Simulation summary

At the GGA-PBE level, trigonal lanthanum yttrium aluminum oxide (La₂YAl₃O₉) (P3̄m1) shows a lowest optical phonon at the zone centre (negative if imaginary) of -174.7 cm⁻¹.